First-principles data

At the PBEsol level, KNa2Sb [Fm-3m] shows a compression modulus of 21 GPa.
According to PET-OMat-S (machine-learned potential), Cs2SnCd2Te4 [C2/m] has a compression modulus of 17 GPa.
According to PET-MAD-S 1.6 (machine-learned potential), KInCl4 [I41/a] has a compression modulus of 15 GPa.
According to PBEsol, BaLuCuSe3 [Cmcm] has a compression modulus of 54 GPa.
According to PET-MAD-S 1.6 (machine-learned potential), WCu2In [P4/mmm] has a compression modulus of 131 GPa.
According to PBEsol, ScZnPO [R-3m] has a compression modulus of 114 GPa.
At the PET-OMat-S (machine-learned potential) level, Lu2TaNbSe8 [C2] shows a compression modulus of 59 GPa.
At the PET-MAD-S 1.6 (machine-learned potential) level, ordered BaAs2.25P0.75 [P1] shows a compression modulus of 34 GPa.
At the MACE-MPA-0+D3(BJ) (machine-learned potential) level, InGa2TeSSe [Cm] shows a compression modulus of 27 GPa.
According to PBEsol, LaY5Sc2O12 [P1] has a compression modulus of 150 GPa.
At the PBEsol level, Nb3Ta2Mo4 [P-3m1] shows a compression modulus of 232 GPa.
At the rVV10 level, Ta2HfSnSe8 [C2/m] shows a compression modulus of 35 GPa.
According to HSE06, YZrIn4 [F-43m] has a compression modulus of 79 GPa.
According to PET-OMat-S (machine-learned potential), HfTiZnCu [P4mm] has a compression modulus of 110 GPa.
At the r2SCAN level, Pd4NiAu [P4/mmm] shows a compression modulus of 180 GPa.
At the MACE-MPA-0+D3(BJ) (machine-learned potential) level, Mg2LaTaO6 [P21/c] shows a compression modulus of 148 GPa.
According to PBEsol, Sc2Rh3In2 [R-3m] has a compression modulus of 129 GPa.
At the r2SCAN level, Zr3TiSe8 [Cm] shows a compression modulus of 59 GPa.
According to PET-OMat-S (machine-learned potential), ScCdGa [P-6m2] has a compression modulus of 71 GPa.
At the PET-OMat-S (machine-learned potential) level, LiCuIn2Se4 [I-42m] shows a compression modulus of 41 GPa.
According to PBEsol, AgAlSiTe4 [I-4] has a compression modulus of 34 GPa.
At the PBEsol level, Pd7PtB4 [Cm] shows a compression modulus of 205 GPa.
At the PBEsol level, AlB3P3As [Pm] shows a compression modulus of 129 GPa.
According to PBEsol, CdGaAlSTe3 [P1] has a compression modulus of 32 GPa.